## LaYCrO₆ in Cc
DFT-r2SCAN results
density: 5.25 g/cm³
energy above competing phases: 2 meV/atom
cohesive energy: 6.20 eV/atom

## NaCaNbSiO₆ in R3
DFT-r2SCAN results
density: 4.48 g/cm³
energy above competing phases: 92 meV/atom
cohesive energy: 6.05 eV/atom